Calculated properties

According to hybrid DFT (HSE06), lithium substituting for gallium next to silicon substituting for gallium in hexagonal GaN (charge +1, spin 1, about C1 symmetry, nucleus: Li with 4 N at 1.93 to 2.31 Å, part of the defect, 2.23 Å from the atom with the most spin) has an isotropic ⁷Li hyperfine coupling a of -4.51 MHz, an axial ⁷Li hyperfine coupling b (A∥ = a + 2b) of -1.53 MHz, a quadrupole coupling eQVzz/h of ⁷Li of 0.42 MHz, a field-gradient asymmetry η of 0.30, a net spin on the atom (in its Voronoi cell) of 0.061 electrons and a net s spin on the atom (in its PAW sphere) of -0.001 electrons.
At the r²SCAN on HSE06 geometries level, boron substituting for magnesium next to lithium substituting for magnesium in rocksalt MgO (charge +1, spin 1/2, about Cs symmetry, nucleus: Li with 6 O at 1.99 to 2.26 Å and 1 B at 2.44 Å, part of the defect, 3.85 Å from the atom with the most spin) (remark: HSE06, which gave the structure, may spread the hole too far) shows an isotropic ⁷Li hyperfine coupling a of -0.13 MHz, an axial ⁷Li hyperfine coupling b (A∥ = a + 2b) of 0.34 MHz, a quadrupole coupling eQVzz/h of ⁷Li of -0.08 MHz and a net spin on the atom (in its Voronoi cell) of 0.000 electrons.